First-principles data

Q: What does optB88-vdW//r2SCAN+rVV10 give for diethylzinc adsorbed on a full inhibitor layer of aniline (bound by aniline + OH* → C6H6N* + H2O; 4.2 per nm²) on amorphous HfO2 with 6.7 OH per nm² (1.19 nm² cell) (remark: not checked against measurements; one patch of a glass that a learned potential made)?
A: The adsorption energy for molecular (undissociated) adsorption, negative if favourable is -0.68 eV.

Task: estimate the rev-vdW-DF2//r2SCAN+rVV10 result for bis(ethylcyclopentadienyl)ruthenium adsorbed on a full inhibitor layer of butanethiol (bound by BuSH → C4H9S* + ½ H2; 6.5 per nm²), less one molecule per cell, on pristine (110) surface of NiAl (0.92 nm² surface unit cell) (remark: not checked against measurements; the reference layer relaxed to a lower form).
Answer: adsorption energy for molecular (undissociated) adsorption, negative if favourable -0.71 eV

Q: What does RPBE//r2SCAN+rVV10 give for RuO4 adsorbed on W(110)-(2×1)-O (0.5 ML, threefold hollow sites) (1.13 nm² surface unit cell) (remark: not checked against measurements; a bond of the adsorbed molecule is much longer than in the gas; includes a rearrangement of the surface)?
A: The adsorption energy for molecular (undissociated) adsorption, negative if favourable is -4.68 eV.

Task: estimate the optB88-vdW//r2SCAN+rVV10 result for imidazole adsorbed on clean Ru(0001) surface (1.01 nm² surface unit cell) (remark: not checked against measurements).
Answer: adsorption energy for molecular (undissociated) adsorption, negative if favourable -1.55 eV

Task: estimate the r2SCAN+rVV10 result for (benzene)(1,3-cyclohexadiene)ruthenium adsorbed on a full inhibitor layer of aniline (bound by aniline → C6H6N* + ½ H2; 5.4 per nm²) on clean Cu(111) surface (1.48 nm² surface unit cell) (remark: not checked against measurements).
Answer: adsorption energy for molecular (undissociated) adsorption, negative if favourable -0.48 eV

Q: What does optB88-vdW//r2SCAN+rVV10 give for tetrakis(ethylmethylamido)hafnium adsorbed on (101) face of α-cristobalite (SiO2) bearing 4.9 silicon–hydrogen bonds per square nanometer (1.63 nm² surface unit cell) (remark: not checked against measurements)?
A: The adsorption energy for molecular (undissociated) adsorption, negative if favourable is -0.96 eV.

Task: estimate the optB88-vdW//r2SCAN+rVV10 result for HfCl4 adsorbed on a full inhibitor layer of acetic acid (bound by AcOH + OH* → C2H3O2* + H2O; 5.6 per nm²) on Cu2O(100) with bridging OH at an areal density of 5.6/nm², standing in for copper's native oxide (1.43 nm² surface unit cell) (remark: not checked against measurements).
Answer: adsorption energy for molecular (undissociated) adsorption, negative if favourable -1.64 eV

Q: What does rev-vdW-DF2//r2SCAN+rVV10 give for tricarbonyl(trimethylenemethane)ruthenium adsorbed on a full inhibitor layer of pinacolborane (bound by HBpin → HBpin*; 2.2 per nm²) on pristine (100) surface of TiN (1.78 nm² surface unit cell) (remark: not checked against measurements)?
A: The adsorption energy for molecular (undissociated) adsorption, negative if favourable is -0.33 eV.

Task: estimate the rev-vdW-DF2//r2SCAN+rVV10 result for HfCl4 adsorbed on a full inhibitor layer of (dimethylamino)trimethylsilane (bound by SiMe3(NMe2) → SiC5H14N* + ½ H2; 2.0 per nm²), less one molecule per cell, on clean Rh(111) surface (0.99 nm² surface unit cell) (remark: not checked against measurements; its electronic state is in doubt; r2SCAN+rVV10's magnetism here may be an artefact).
Answer: adsorption energy for molecular (undissociated) adsorption, negative if favourable -2.03 eV

Q: What does RPBE//r2SCAN+rVV10 give for H2O adsorbed on a full inhibitor layer of acetylacetone (enol) (bound by Hacac + OH* → C5H7O2* + H2O; 2.5 per nm²) on Ru(0001) surface covered by disordered RuO2 with 3.8 OH/nm² (Ru native-oxide model) (1.57 nm² surface unit cell) (remark: r2SCAN+rVV10 missed its lab check on layers' densities and losses; its electronic state is in doubt; one patch of a glass that a learned potential made)?
A: The adsorption energy for molecular (undissociated) adsorption, negative if favourable is -0.20 eV.

Q: What does optB88-vdW//r2SCAN+rVV10 give for H2 adsorbed on a full inhibitor layer of pyridine (bound by pyridine → C5H4N* + H*; 3.8 per nm²) on clean C54-TiSi2(001) (1.57 nm² surface unit cell) (remark: r2SCAN+rVV10 missed its lab check on layers' densities and losses; the slab has a lower form)?
A: The adsorption energy for molecular (undissociated) adsorption, negative if favourable is -0.10 eV.

Task: estimate the ωB97M-V//r2SCAN+rVV10 result for MoO2Cl2 adsorbed on a full inhibitor layer of butylphosphonic acid (bound by BuPO3H2 + OH* → PC4H10O3* + H2O; 1.4 per nm²) on model native oxide of W: a-WO3, 4.1 OH nm⁻² (1.46 nm² surface unit cell) (remark: not checked against measurements; includes a rearrangement of the surface; one patch of a glass that a learned potential made).
Answer: adsorption energy for molecular (undissociated) adsorption, negative if favourable -0.70 eV

Q: What does rev-vdW-DF2//r2SCAN+rVV10 give for bis(ethylcyclopentadienyl)ruthenium adsorbed on a full inhibitor layer of aniline (bound by aniline + OH* → C6H6N* + H2O; 4.3 per nm²) on amorphous InGaZnO4 with 6.9×10¹⁴ OH/cm² (1.16 nm² surface unit cell) (remark: not checked against measurements; one patch of a glass that a learned potential made; the slab has a lower form)?
A: The adsorption energy for molecular (undissociated) adsorption, negative if favourable is -0.67 eV.

Task: estimate the r2SCAN+rVV10 result for bis(acetylacetonato)dicarbonylruthenium adsorbed on amorphous Si3N4 with 4.3 NH2 and 4.3 NH per 100 Å² of surface (2.33 nm² surface unit cell) (remark: not checked against measurements; one patch of a glass that a learned potential made; the slab has a lower form).
Answer: adsorption energy for molecular (undissociated) adsorption, negative if favourable -1.04 eV

Task: estimate the HSE06-D3(BJ)//r2SCAN+rVV10 result for (tert-butyl)phosphine adsorbed on (2×1)-reconstructed Si0.5Ge0.5(100) with each dimer atom capped by one H (1.22 nm² surface unit cell) (remark: not checked against measurements; one random arrangement of the alloy).
Answer: adsorption energy for molecular (undissociated) adsorption, negative if favourable -0.49 eV

Q: What does HSE06-D3(BJ)//r2SCAN+rVV10 give for MoCl5 adsorbed on a full inhibitor layer of 3-hexyne (bound by hexyne + H* → C6H11*; 2.8 per nm²) on wurtzite CoO(0001) with 5.7 bridging OH per nm² (a model of cobalt's native oxide) (1.40 nm² cell) (remark: not checked against measurements; its electronic state is in doubt; the adsorbed precursor is ionized, so this holds only at about one per cell)?
A: The adsorption energy for molecular (undissociated) adsorption, negative if favourable is -0.60 eV.